Simulation summary

We ran DFT (LDA) on a 2D form of manganese bismuth telluride MnBi$_2$Te$_4$ (space group No. 166) (2 layers) (remark: not the ground state) and found that its CBM depth below vacuum is 4.2 eV.
When the (010) surface plane of GaInPAs (space group No. 8) (10.3 Å film) is calculated with PW91, the CBM depth below vacuum is 4.0 eV.
We ran DFT-PBEsol on the (11-20) surface of InGaNSb (space group R3m) (7.8 Å film) and found that its CBM depth below vacuum is 4.4 eV.
We ran DFT-PBEsol on the (010) surface of CdHgZnTe3 (space group Imm2) (4.5 Å film) and found that its CBM depth below vacuum is 3.6 eV.
When the (11$\bar{2}$0) surface plane of AlGa$_2$As$_2$Sb (space group No. 156) (10.3 Å film) is calculated with DFT-r2SCAN, the CBM depth below vacuum is 4.2 eV.
We ran DFT-r2SCAN on a sheet of In6Te3Se2S (remark: doubtful) and found that its CBM depth below vacuum is 4.1 eV.
We ran DFT-PBEsol on the (001) surface plane of cubic zirconium oxide sulfide (5.7 Å film) and found that its CBM depth below vacuum is 3.2 eV.
We ran SCAN on the (11$\bar{2}$0) surface plane of CdPb$_4$STe$_4$ (space group No. 160) (4.4 Å film) and found that its CBM depth below vacuum is 3.7 eV.
When a (001) film of Sr2PdO3 (about 13 Å thick) is calculated with optB88-vdW, the CBM depth below vacuum is 2.5 eV.
When a 2D form of In$_2$SbI is calculated with DFT-PBEsol (remark: doubtful), the CBM depth below vacuum is 3.8 eV.
When a 2D form of zirconium tin sulfide ZrSnS$_4$ (space group No. 10) (4 layers) is calculated with HSE03, the CBM depth below vacuum is 6.3 eV.
When the (110) surface plane of β-carborundum (10.8 Å film, hydrogen-capped) is calculated with DFT-PBE, the CBM depth below vacuum is 3.3 eV.
We ran PBEsol+D3(BJ) on the (110) surface plane of diamond cubic elemental tin (9.4 Å film, hydrogen-capped) and found that its CBM depth below vacuum is 4.1 eV.
We ran HSE06@PBE on the (110) surface of zinc-blende SiGe (space group F-43m) (9.9 Å film, hydrogen-capped) and found that its CBM depth below vacuum is 3.1 eV.
We ran MS2 on the (010) surface plane of indium gallium aluminum phosphide InGaAlP$_3$ (space group No. 8) (4.0 Å film) and found that its CBM depth below vacuum is 3.6 eV.
We ran DFT-HSE06 on the (11-20) surface of Al5P3As2 (space group R3m) (5.9 Å film) (remark: doubtful: the step to a band edge, which was taken from another method's bands, may not hold here) and found that its CBM depth below vacuum is 5.0 eV.
We ran DFT-r2SCAN on the (110) surface plane of rock-salt stannous telluride (4.5 Å film) and found that its CBM depth below vacuum is 3.7 eV. Measurements on SnTe (cubic, Fm-3m) find an electron affinity of 4.5 eV (298 K).
We ran DFT-PBEsol on the (11$\bar{2}$0) surface plane of Li$_5$NCl$_2$ (space group No. 166) (5.4 Å film) and found that its CBM depth below vacuum is 1.5 eV.
When the (100) surface of LuCrO3 (space group Pnma) (5.5 Å film) is calculated with DFT-PBEsol (remark: not the ground state), the CBM depth below vacuum is 3.6 eV.
We ran revTPSS on the (100) surface plane of SiO$_2$ (silicon(IV) oxide) (space group No. 4) (8.7 Å film) and found that its CBM depth below vacuum is 2.8 eV. In experiments on SiO2 (amorphous), the electron affinity is 0.9 eV (298 K).
When the (110) surface plane of double perovskite MoZnBa$_2$O$_6$ (8.7 Å film) is calculated with DFT-PBE, the CBM depth below vacuum is 3.8 eV.
When a 2D form of MoWS$_2$Se$_2$ (space group No. 8) (2 layers) is calculated with TPSS (remark: doubtful), the CBM depth below vacuum is 3.9 eV.
When the (10$\bar{1}$0) surface plane of wurtzite zinc monoxide (space group No. 186) (11.2 Å film) is calculated with PW91, the CBM depth below vacuum is 4.9 eV. When the (10-10) surface of ZnO (P63mc) is measured, the electron affinity is 4.6 eV (single crystal, (10-10) face, sputtered and annealed, extrapolated to time zero after annealing, ARUPS).
We ran HSE06@PBE on an In$_\text{Cd}$ center in a sheet of CdCl$_2$ (cadmium dichloride) (14.3% In) and found that its CBM depth below vacuum is 4.7 eV.